Computed values

1. Mg2B in C2/m, (100) facet, 10.8-Å-thick slab: r2SCAN density of states within about 0.2 eV of the Fermi level 0.271 states/eV per atom
2. Ca2LaN2 in R-3m: r2SCAN density of states within about 0.2 eV of the Fermi level 0.159 states/eV per atom
3. CrIr2, (001) film, film thickness ca. 8 Å, {0001} surface in the underlying hexagonal setting: SCAN+rVV10 density of states within about 0.2 eV of the Fermi level 1.059 states/eV per atom
4. AgCu5 in Amm2: PBEsol density of states within about 0.2 eV of the Fermi level 0.314 states/eV per atom, shear modulus (Hill average) 45.38 GPa, Young's modulus (Hill average) 124.0 GPa, Poisson's ratio (Hill average) 0.366, longitudinal speed of sound in a polycrystal 4.740 km/s, transverse speed of sound in a polycrystal 2.177 km/s